We ran r2SCAN meta-GGA on GdCuAu intermetallic in No. 62 and found that its maximum on-site magnetic moment is 7.15 Bohr magnetons, its saturation magnetization is 1.46 T, its absolute value of the spin polarization at E$_{F}$ is 7 % and its min(E$_{non}$-FM) − E$_{FM}$ is 5.5 meV per magnetic atom.

When the lutetium uranium fluoride LuUF$_{8}$ in No. 81 is calculated with r2SCAN+U (remark: the magnetic order is undecided), the net magnetization is 0.10 μB per atom.